Computed values

AgTaWO6 (P-31c, trigonal) by HSE06 → calculated minimum direct energy gap 3.19 eV, calculated fundamental gap including spin–orbit effects 2.94 eV, calculated SOC-corrected minimum direct gap 3.12 eV
WCr2Si6 (C222, orthorhombic) by HSE06 → calculated minimum direct energy gap 1.35 eV, calculated fundamental gap including spin–orbit effects 1.13 eV, calculated SOC-corrected minimum direct gap 1.34 eV
Pa2SeCl8 (C2/m, monoclinic) by r²SCAN+rVV10 → calculated minimum direct energy gap 1.83 eV, calculated fundamental gap including spin–orbit effects 1.52 eV
antimony(III) selenide (Sb2Se3) (P21/m, monoclinic) by GW (G₀W₀@r²SCAN) → calculated minimum direct energy gap 0.85 eV, quasi-particle pole strength at the valence band top 0.74, quasiparticle weight at the conduction band minimum 0.76, calculated fundamental gap including spin–orbit effects 0.52 eV, calculated SOC-corrected minimum direct gap 0.74 eV; vs lab value: Sb2Se3 (Pnma): smallest direct gap 1.22 eV; Sb2Se3 (orthorhombic, Pnma): band gap 1.2 eV (0 K, approximate)
In2PaI4Cl2 (C2/m, monoclinic) by HSE06 → calculated minimum direct energy gap 2.94 eV
Ag3MgCl8 (C2/m) by HSE06 → calculated minimum direct energy gap 1.05 eV
RbBiSe2 (R-3m, rhombohedral) by HSE06 → calculated minimum direct energy gap 2.12 eV, calculated fundamental gap including spin–orbit effects 1.15 eV, calculated SOC-corrected minimum direct gap 1.50 eV
RbKMnS3 (P-1, triclinic) by r²SCAN+rVV10 → calculated minimum direct energy gap 0.42 eV
KZrSnF7 (Pmna) by HSE06 → calculated minimum direct energy gap 5.43 eV, calculated fundamental gap including spin–orbit effects 5.22 eV, calculated SOC-corrected minimum direct gap 5.42 eV
NaLiMn2Br6 (R3) by HSE06 → calculated minimum direct energy gap 4.90 eV
Ba3Al2Te6 (C2/c) by HSE06 → calculated minimum direct energy gap 2.49 eV, calculated fundamental gap including spin–orbit effects 2.31 eV, calculated SOC-corrected minimum direct gap 2.31 eV
Rb2AgGaF6 (Fm-3m) by HSE06 → calculated minimum direct energy gap 4.50 eV, calculated fundamental gap including spin–orbit effects 4.45 eV
Mg2CdSe3 (Cc, monoclinic) by HSE06 → calculated minimum direct energy gap 2.89 eV, calculated fundamental gap including spin–orbit effects 2.76 eV, calculated SOC-corrected minimum direct gap 2.76 eV
Rb2Ag2BaCl6 (C2/m, monoclinic) by HSE06 → calculated minimum direct energy gap 4.50 eV, calculated fundamental gap including spin–orbit effects 4.38 eV
Ag2ZnF8 (P4/mcc, tetragonal) by HSE06 → calculated minimum direct energy gap 3.08 eV, calculated fundamental gap including spin–orbit effects 3.03 eV
scheelite-type NaErW2O8 (I-4, tetragonal) by r2SCAN (remark: 4f levels left out) → calculated minimum direct energy gap 4.27 eV, calculated fundamental gap including spin–orbit effects 4.19 eV, calculated SOC-corrected minimum direct gap 4.20 eV
GeHTe (P-1, triclinic) by r²SCAN+rVV10 → calculated minimum direct energy gap 0.43 eV, calculated fundamental gap including spin–orbit effects 0.15 eV
Eu2UO5 (C2/c, monoclinic) by HSE06 → calculated minimum direct energy gap 0.22 eV
NaSrPaO4 (Imma, orthorhombic) by HSE06 → calculated minimum direct energy gap 5.23 eV, calculated fundamental gap including spin–orbit effects 5.03 eV, calculated SOC-corrected minimum direct gap 5.03 eV
Lu4Hf3O12 (P-1, triclinic) by GW (G₀W₀@r²SCAN) → calculated minimum direct energy gap 6.83 eV, quasi-particle pole strength at the valence band top 0.78, quasiparticle weight at the conduction band minimum 0.84, calculated fundamental gap including spin–orbit effects 6.59 eV, calculated SOC-corrected minimum direct gap 6.68 eV
KCeAlS4 (P21/m, monoclinic) by HSE06 → calculated minimum direct energy gap 1.32 eV, calculated fundamental gap including spin–orbit effects 1.23 eV
NaInF4 (P31) by HSE06 → calculated minimum direct energy gap 6.56 eV, calculated fundamental gap including spin–orbit effects 6.57 eV
Ca3Fe2(SeO3)6 (R-3c, rhombohedral) by HSE06 → calculated minimum direct energy gap 3.40 eV
CsGaCl3 (P-1, triclinic) by HSE06 → calculated minimum direct energy gap 5.06 eV, calculated fundamental gap including spin–orbit effects 5.03 eV